{"compound": "bismuth oxyselenide", "space_group": "I4/mmm, No. 139", "system": "+4.5% [100]/[001] shear strain", "method": "revPBE", "calculated band gap Eg [eV]": 0.5}
{"compound": "ordered Ta0.25Nb0.75C", "space_group": "Pmm2, No. 25", "method": "r2SCAN meta-GGA", "density of states N(E) averaged over approximately EF ± 0.2 eV [states/eV per atom]": 0.433}
{"compound": "ordered Ta3Sn0.5Ge0.5", "space_group": "Pm-3, No. 200", "method": "DFT (PBE)", "mean atomic volume [Å³ per atom]": 18}
{"compound": "LiScS2", "space_group": "R-3m", "system": "-2% biaxial strain in the (0001) plane", "method": "DFT (PBEsol)", "remark": "without LO-TO splitting", "highest phonon wavenumber at q = 0 (without LO–TO splitting) [cm-1]": 379}
{"compound": "ordered Ge1.5Si1.5N4", "space_group": "Pm, No. 6", "system": "-0.8% equibiaxial strain in (010)", "method": "r2SCAN meta-GGA", "reciprocal of the direction-averaged inverse hole effective mass [mₑ]": 1.211}
{"compound": "lithium orthoantimonate", "space_group": "I4/mmm, No. 139", "system": "+2.4% equibiaxial strain in (001)", "method": "DFT (PBEsol)", "remark": "without LO-TO splitting", "highest phonon wavenumber at q = 0 (without LO–TO splitting) [cm-1]": 712}
{"compound": "Hf2SiC3", "space_group": "Cm", "method": "PW91", "remark": "doubtful: it includes the strain energy of another functional's geometry", "E_f [eV per atom]": 0.3}
{"compound": "ordered GeS0.125Se0.875", "space_group": "Cm, No. 8", "system": "+0.8% equibiaxial strain in (001)", "method": "DFT-LDA", "remark": "doubtful", "conduction-band effective mass [mₑ]": 0.22}
{"compound": "Cs2TlBiBr6", "space_group": "Fm-3m", "system": "-2.4% biaxial strain in the (001) plane", "method": "DFT (PBE)", "calculated smallest direct gap [eV]": 1.441}
{"compound": "hafnium diselenide", "space_group": "P21/c, No. 14", "system": "+2% biaxial strain in (100), no Poisson relaxation", "method": "DFT (PBE)", "average nearest-neighbor distance ⟨dNN⟩ [Å]": 2.693, "shortest Hf–X distance (X in the first shell) [Å]": 2.646, "largest Hf–ligand distance in the first coordination shell [Å]": 2.899}
{"compound": "HfZr3O8", "space_group": "C222", "system": "+1.5% biaxial strain in the (100) plane", "method": "DFT-LDA", "largest Zr–ligand distance in the first coordination shell [Å]": 2.151, "perpendicular strain ε⊥ along the (100) normal [%]": -1.956}
{"compound": "TiPt3S6Se2", "space_group": "P3m1, No. 156", "method": "GFN1-xTB (tight binding)", "density of states N(E) averaged over approximately EF ± 0.4 eV [states/eV per atom]": 0.621}
{"compound": "zinc-blende ZnS", "space_group": "F-43m", "system": "-1% uniaxial strain along [111]", "method": "DFT (PBEsol)", "energy difference ΔE with respect to the unstrained lattice [meV atom⁻¹]": 0.811, "σ_uniaxial (tensile > 0) [GPa]": -1.219}
{"compound": "Co5Ag2Cu", "space_group": "P3m1, No. 156", "system": "-0.75% equibiaxial strain in (0001)", "method": "DFT (PBEsol)", "calculated band gap Eg [eV]": 0.0}
{"compound": "WMo2N3", "space_group": "C2/m, No. 12", "method": "SevenNet-0 (machine-learned potential)", "E_f [eV per atom]": -0.4}
{"compound": "Ti2HfCN2", "space_group": "Imm2, No. 44", "system": "uniaxial strain ∥ [100]: +1%, transverse dimensions constant", "method": "LDA (VWN)", "calculated band gap Eg [eV]": 0.0}
{"compound": "ScInYGaN4", "space_group": "P2/m", "system": "-0.8% uniaxial strain along [100]", "method": "DFT (PBEsol)", "calculated band gap Eg [eV]": 0.2}
{"compound": "MgAgP", "space_group": "Pnma", "method": "DFT (PBE)", "bulk modulus K [GPa]": 78}
{"compound": "NaNiTe2", "space_group": "C2/c, No. 15", "method": "DFT (PBE)", "remark": "doubtful: it includes the strain energy of another functional's geometry", "E_f [eV per atom]": -0.3}
{"compound": "Sc2PbS4", "space_group": "Pnma, No. 62", "system": "+1% uniaxial strain parallel to [001]", "method": "MACE-MPA-0 (machine-learned potential)", "energy difference ΔE with respect to the unstrained lattice [meV atom⁻¹]": 0.575, "σ_uniaxial (tensile > 0) [GPa]": 0.818}
{"compound": "AlBNP", "space_group": "P-6m2, No. 187", "system": "-0.8% equibiaxial strain in (0001)", "method": "HSE06@PBE", "calculated band gap Eg [eV]": 1.2}
{"compound": "TiF2Cl2", "space_group": "Cmmm", "system": "+1% biaxial strain in the (010) plane", "method": "r²SCAN+D3(BJ)", "largest Ti–ligand distance in the first coordination shell [Å]": 1.962, "perpendicular strain ε⊥ along the (010) normal [%]": -0.209}
{"compound": "ordered WS1.5Se0.5", "space_group": "Cm, No. 8", "method": "DFT (PBE)", "reciprocal of the direction-averaged inverse hole effective mass [mₑ]": 0.679}
{"compound": "tetragonal tungsten trioxide", "space_group": "P4/nmm, No. 129", "system": "-3% equibiaxial strain in (110)", "method": "MACE-MPA-0 (machine-learned potential)", "lowest optical phonon frequency at Γ (imaginary shown as negative) [cm-1]": -178.1}
{"compound": "ordered Hf0.75Zr0.25N", "space_group": "Cmmm, No. 65", "system": "at 6 GPa", "method": "DFT (PBE)", "density of states N(E) averaged over approximately EF ± 0.2 eV [states/eV per atom]": 0.318}
{"compound": "MoCr3O8", "space_group": "Pm, No. 6", "method": "DFT (PBE)", "mean distance between the molybdenum site and the 6 closest atoms [Å]": 1.979}
{"compound": "SiCO4", "space_group": "Cc, No. 9", "method": "SevenNet-l3i5 (machine-learned potential)", "remark": "without LO-TO splitting", "highest phonon wavenumber at q = 0 (without LO–TO splitting) [cm-1]": 1246}
{"compound": "YTaO4", "space_group": "P-4m2", "measured": "YTaO4 (M fergusonite (monoclinic)): highest zone-centre phonon 825 cm⁻¹ (Raman-active modes only, Raman spectroscopy)", "method": "SevenNet-l3i5 (machine-learned potential)", "remark": "without LO-TO splitting", "highest phonon wavenumber at q = 0 (without LO–TO splitting) [cm-1]": 653}
{"compound": "ordered Ge0.5Si0.5C", "space_group": "P-6m2, No. 187", "system": "-0.75% equibiaxial strain in (0001)", "method": "MACE-MPA-0+D3(BJ) (machine-learned potential)", "remark": "doubtful: it relaxed to a cell whose proportions differ from the given one's by over 8%", "energy difference ΔE with respect to the unstrained lattice [meV atom⁻¹]": 2.904, "average in-plane normal stress (+ tensile, − compressive) [GPa]": -4.133}
{"compound": "Zn2GeSnO6", "space_group": "R3, No. 146", "method": "rigid-ion Morse (force field)", "C44 [GPa]": 47.23, "Poisson's ratio from the Hill-averaged bulk and shear moduli": 0.310, "longitudinal sound speed in the polycrystalline material [km/s]": 6.266, "transverse wave speed cT in a polycrystalline solid [km/s]": 3.288, "elastic-constant Debye temperature TD [K]": 500.8}
{"compound": "ordered Zr0.5Ti0.5N", "space_group": "C2/m, No. 12", "method": "r2SCAN meta-GGA", "shortest distance between titanium and a neighbouring atom [Å]": 2.128}
{"compound": "CdBi2", "space_group": "P6/mmm, No. 191", "method": "PET-OMAD-S (machine-learned potential)", "C11 [GPa]": 63.45, "C12 [GPa]": 64.26, "C13 [GPa]": 21.94, "C33 [GPa]": 100.3, "C44 [GPa]": 5.17}